{"formula": "InAl₂GaSe₆ (indium aluminum gallium selenide)", "case": "ultrathin sheet", "xc": "GLLB-SC", "reciprocal of the direction-averaged inverse hole effective mass [mₑ]": 0.529}